Computed values

the reaction SiI3N(C(CH3)(NCH(CH3)2))(CH(CH3)2)* → iPr-amd* + SiI3* on Co/Si-terminated CoSi2(110), iPr-amd: N,N'-diisopropylacetamidinate | RPBE//rev-vdW-DF2 (remark: not checked against measurements; a lower, chelated state may have been missed) | reaction energy with each species adsorbed separately: -1.50 eV